{"compound": "Co4Al3Fe", "space_group": "P4/mmm", "method": "rev-vdW-DF2", "N(E) within ~0.2 eV of EF [states/eV per atom]": 0.398, "spin polarization ratio near the Fermi energy [%]": 48.44, "largest local magnetic moment (spin contribution) [μ_B]": 2.774}
{"compound": "Al1 In3 N6 Sc2", "space_group": "#12", "method": "GW (G0W0 from PBEsol)", "calculated lowest direct band-gap energy E_dir [eV]": 3.105}